r2SCAN run on Hf3TaFe8 (No. 156), (01-13) slab finished: surface energy = 2.7 J/m²